DFT results

According to r2SCAN+rVV10, Ti3SbS8 (R-3m) has a wavelength (dip in reflectance) of 420 nm and a reflectance (dip in reflectance) of 23 %. According to DFT-r2SCAN, MoGeAs (C2/m) has an interband ε2 (0.5 eV) of 22, an interband ε2 (0.75 eV) of 18, an interband ε2 (1 eV) of 15, an interband ε2 (1.25 eV) of 18, an interband ε2 (1.5 eV) of 17 and an interband ε2 (2 eV) of 15. At the DFT-r2SCAN level, PbSiF6 (R-3m) shows a nearest neighbours (Si–F) of 1.69 Å and a nearest neighbours (Pb–F) of 2.71 Å. At the r2SCAN shifted to the HSE06 gap level, BaInAlF6 (P3m1) shows an onset of direct absorption at 1 per μm of 5.42 eV, a calculated onset above band gap of 0.32 eV, an onset of direct absorption at 10 per μm of 5.45 eV, a direct absorption at 589 nm of 0.00 per μm and an efficiency of an ideal solar cell 0.5 μm thick by direct absorption of 0.0 %. According to DFT-HSE06, Ba2UO2(PO4)2 (P-1) has a calculated least direct gap of 4.23 eV, a calculated band gap with spin-orbit coupling of 3.99 eV and a calculated least direct gap with spin-orbit coupling of 4.00 eV. At the DFT-r2SCAN level, Pu2TcAu (P4/mmm) shows a states at the Fermi level per eV per atom of its element (Pu 6d) of 0.48, a states at the Fermi level per eV per atom of its element (Pu 5f) of 1.72, a states at the Fermi level per eV per atom of its element (Tc 4d) of 0.31 and a states at the Fermi level per eV per atom of its element (Au 5d) of 0.096. According to DFT-HSE06, K3Np2O5F2 (I4/mmm) has a calculated band gap of 2.6 eV. At the r2SCAN+rVV10 level, TlH2TeBr8 (P-1) shows a calculated band gap with spin-orbit coupling of 0.00 eV. According to DFT-r2SCAN, LaY2Ga (P4/mmm) has a nearest neighbours (Y–Ga) of 3.11 Å and a nearest neighbours (La–Y) of 3.65 Å. At the DFT-r2SCAN level, NbMn2Ni9 (P4/mmm) shows a unscreened plasma energy of free electrons of 3.38 eV, a least unscreened plasma energy over polarisations of 2.37 eV, a sunlight absorbed by an opaque piece of 36 %, a daylight through a 10 nm film of 12 %, a width of hyperbolic range of 0.00 eV and a mean interband ε2 from 800 to 2500 nm of 52. At the DFT-r2SCAN level, SrMgCu (C2/m) shows a resistivity times mean free path along worst axis of 24.6 ×10⁻¹⁶ Ω m². At the DFT-r2SCAN level, Ni9GaAl2 (P4/mmm) shows a site moments (Al) of -0.03 μB. According to r2SCAN shifted to the HSE06 gap, Zn3MnSe4 (I-42m) has a refractive index at long wavelengths of 2.44, an electronic permittivity of 5.93, a refractive index at 589 nm of 2.60, a birefringence at long wavelengths of 0.001, a birefringence at 589 nm of 0.008 and an onset of direct absorption at 1 per μm of 2.59 eV. According to r2SCAN+U, Ba2CaCuCr2F14 (C2/c) has a mean Bader basin volume (Ba) of 23.4 Å³, a mean Bader basin volume (Ca) of 11.3 Å³, a mean Bader basin volume (Cu) of 9.1 Å³, a mean Bader basin volume (Cr) of 7.4 Å³ and a mean Bader basin volume (F) of 13.4 Å³. At the DFT-r2SCAN level, Y3Al5S12 (Ia-3d) shows a gap slope with pressure of -9.7 meV/GPa, a calculated gap slope with log volume of 0.82 eV, a calculated least direct gap slope with log volume of 0.82 eV and a hydrostatic bulk modulus of 84.5 GPa. According to r2SCAN+rVV10, C15H18N2O5 (P-1) has an electrons per atom (filled shells, C 2p) of 2.7, a band centre from the valence band top (filled shells, C 2p) of -4.93 eV, an electrons per atom (filled shells, H 1s) of 0.6, a band centre from the valence band top (filled shells, H 1s) of -6.23 eV, an electrons per atom (filled shells, O 2p) of 4.8 and a band centre from the valence band top (filled shells, O 2p) of -4.31 eV. At the DFT-r2SCAN level, YCu9Sn2 (P4/mbm) shows a states at the Fermi level per eV per atom of its element (Y 4d) of 0.47, a states at the Fermi level per eV per atom of its element (Cu 3d) of 0.065, a states at the Fermi level per eV per atom of its element (Sn 5s) of 0.025 and a states at the Fermi level per eV per atom of its element (Sn 5p) of 0.27. At the DFT-r2SCAN level, Y2TiMnSi2 (P-4m2) shows a plasma frequency of 2.09 eV, a rms Fermi velocity of 2.79 ×10⁵ m/s, a resistivity times mean free path of 33.5 ×10⁻¹⁶ Ω m², a lowest plasma frequency of 1.39 eV, a highest plasma frequency of 2.36 eV and a resistivity times mean free path along best axis of 26.8 ×10⁻¹⁶ Ω m². At the DFT-r2SCAN level, NiRh2S4 (Imma) shows an interband ε2 (0.5 eV) of 45, an interband ε2 (0.75 eV) of 40, an interband ε2 (1 eV) of 33, an interband ε2 (1.25 eV) of 25, an interband ε2 (1.5 eV) of 20 and an interband ε2 (2 eV) of 14. At the DFT-r2SCAN level, V3GaC (Cmcm) shows a plasma frequency of 2.65 eV, a rms Fermi velocity of 2.46 ×10⁵ m/s, a resistivity times mean free path of 18.7 ×10⁻¹⁶ Ω m², a lowest plasma frequency of 2.05 eV, a highest plasma frequency of 2.94 eV and a resistivity times mean free path along best axis of 15.5 ×10⁻¹⁶ Ω m². At the r2SCAN shifted to the HSE06 gap level, Rb2KScH6 (Fm-3m) shows an onset of direct absorption at 10 per μm of 4.42 eV, a direct absorption at 589 nm of 0.00 per μm and an efficiency of an ideal solar cell 0.5 μm thick by direct absorption of 0.0 %. According to DFT-r2SCAN, SrLaMgRuO6 (Pc) has a shear modulus of 78.6 GPa, a Young's modulus of 201 GPa, a Poisson ratio of 0.28, a density of 6.07 g/cm³, a hydrostatic bulk modulus of 148 GPa and a universal anisotropy index of 0.06. At the DFT-r2SCAN level, NiZnAl4 (I41/amd) shows a mean interband ε2 from 800 to 2500 nm of 13. At the DFT-r2SCAN level, Na2S2O8 (sodium persulfate) (P-1) shows a quadrupole coupling size (S) of 12.1 MHz and a highest NQR line (S) of 6.06 MHz.